Simulation summary

With r2SCAN+rVV10 with HSE06 band edges, we obtain for the 2D heterostructure In2Se3-tet/Mo0.25W0.75Te2 (remark: this method failed a lab check: barrier for holes) a valence band step from the top layer to the bottom layer of 0.634 eV. Calculations on a Pd2B/6H-SiC(0001) stack with r2SCAN with HSE06 band edges (remark: this method failed its lab check) yield a Schottky barrier height for electrons of 1.42 eV and a Schottky barrier height for holes of 1.49 eV. With r2SCAN+rVV10, we obtain for Cu(001) on MoC(10−11) (tungsten carbide structure) a separation work of 3.26 J m⁻², a min(W_sep, 2γ_metal) of 3.26 J m⁻², a contact angle of 52 degrees and a film–substrate separation of 1.98 Å. Calculations on a 6H silicon carbide (0001)B/SrBiO3(011) junction with r2SCAN+rVV10 yield an ideal work of separation (W_sep) of 3.32 J m⁻², a minimum distance across the interface d_min of 1.51 Å and an interfacial dipole energy of 1.94 eV.